Formula, Symmetry, Case, Method, Computed smallest direct gap [eV]
trigonal SiGe, P3m1, -, GW (G0W0@PBE), 1.427
monoclinic AlPS2Te2, C2, +3% biaxial strain in the (001) plane, r²SCAN+D3(BJ), 0.711